Calculations on a sheet of Ni2Ga2S4BrCl3 with PET-OMat-S (machine-learned potential) yield an alloy formation energy referenced to the corresponding NiGaS2Br2 and NiGaS2Cl2 sheets of -4.881 meV/atom.